HISS predicts that tetragonal TiMo7 in No. 123 has a D(E) averaged from about 0.4 eV below to about 0.4 eV above E_F of 0.398 states/eV per atom.

hybrid DFT (HSE06) predicts that La2FeZnC in P4/mmm has a D(E) averaged from about 0.4 eV below to about 0.4 eV above E_F of 0.455 states/eV per atom.

DFT-LDA gives tetragonal Au8In in No. 139 a D(E) averaged from about 0.4 eV below to about 0.4 eV above E_F of 0.315 states/eV per atom.

TM gives orthorhombic Ba2Pt3PdGa4 in No. 21 a D(E) averaged from about 0.4 eV below to about 0.4 eV above E_F of 0.537 states/eV per atom.

HISS predicts that hexagonal Ba3Ga5 in No. 194 has a D(E) averaged from about 0.4 eV below to about 0.4 eV above E_F of 0.328 states/eV per atom.

hybrid DFT (HSE06) predicts that a neutral As vacancy in LaZrAs in P4/nmm (24-atom cell) has a D(E) averaged from about 0.4 eV below to about 0.4 eV above E_F of 0.702 states/eV per atom.

r2SCAN+rVV10+SOC predicts that trigonal HfPdSi in No. 157 has a D(E) averaged from about 0.4 eV below to about 0.4 eV above E_F of 0.385 states/eV per atom.

DFT (PBEsol) gives a Te substitutional on Se (Te(Se)) in trigonal Bi4SeS in No. 164 (site fraction 1/6) a D(E) averaged from about 0.4 eV below to about 0.4 eV above E_F of 0.460 states/eV per atom.

DFT (PBEsol) predicts that an Ir substitutional on Pt (Ir(Pt)) (next to 6 Al and 3 Zr) in hexagonal ZrPtAl in No. 190 (site fraction 1/12) has a D(E) averaged from about 0.4 eV below to about 0.4 eV above E_F of 0.495 states/eV per atom.

optPBE-vdW gives a P substitutional on Te (P(Te)) in trigonal Sc6RuTe2 in No. 157 (site fraction 1/6) a D(E) averaged from about 0.4 eV below to about 0.4 eV above E_F of 0.948 states/eV per atom.

DFT (PBEsol) predicts that a Hg substitutional on Al (Hg(Al)) in B2 CoAl (site fraction 1/16) has a D(E) averaged from about 0.4 eV below to about 0.4 eV above E_F of 0.501 states/eV per atom.

AM05 gives neutral antisite Ga on the Se sublattice (Ga(Se)) (next to 1 Ga and 3 In) in rhombohedral In3Ga3Se8 in No. 166 (28-atom simulation cell) a D(E) averaged from about 0.4 eV below to about 0.4 eV above E_F of 0.251 states/eV per atom.